| compound | symmetry | system | method | surface formation energy [J/m²] |
|---|---|---|---|---|
| trigonal In6CuRh5 | P-3m1, No. 164 | (11-20) surface | r2SCAN+rVV10 | 1.40 |